First-principles data

LAK gives tetragonal KMnBi in P4/nmm a V/N of 33 Å³/atom.